DFT results

Within WC, matlockite-type BaFCl [P4/nmm] (at 4.5 GPa) is found to have an effective mass of electrons of 0.53 m0.
Within PBE, Pb6HgZnSe8 [P2/m] (+2.4% biaxial strain in the (001) plane) is found to have an effective mass of electrons of 0.21 m0.